Simulation summary

We ran rev-vdW-DF2 on Sn_6 cluster on the bare buckled-dimer Ge(100) surface in its p(2×2) cell (lowest total energy among the structures sampled, no cluster-surface reaction) (remark: the same calculation in r2SCAN+rVV10 missed its lab check; a larger cell may hold a lower, longer shape; rests on an intact structure that is metastable against reacting with the surface; the flat form isn't level) and found that its binding energy per atom against isolated adatoms (positive if bound) is 0.29 eV, its energy to detach one atom as an isolated adatom is 0.18 eV, its energy to split into adsorbed clusters of 4 and 2 atoms is -0.13 eV and its energy to split into adsorbed clusters of 3 and 3 atoms is -0.16 eV.